formula & space group & case & theory & result \\
\hline
TiMnCoGa & F-43m & -2.4% biaxial strain in the (001) plane, other dimensions held & PBEsol+SOC & density of electronic states g(E) within roughly 0.2 eV on either side of the Fermi level 1.021 states/eV per atom; maximum site-projected spin moment 0.852 μB; max. abs. orbital moment on a single atom 0.041 μB \\
Cu8Cd & I4/mmm & - & r2SCAN & density of electronic states g(E) within roughly 0.2 eV on either side of the Fermi level 0.290 states/eV per atom; VRH shear modulus G 46.31 GPa; aggregate Young's modulus Y (VRH) 125.5 GPa; C11 222.8 GPa; C12 80.14 GPa; C13 129.3 GPa \\
Cu4NiCo2 & P1 & - & r2SCAN & mean atomic volume 11.2 Å³ per atom \\
Pt2NiPbO6 & Cmmm & - & PBEsol & E_f -0.75 eV atom⁻¹ \\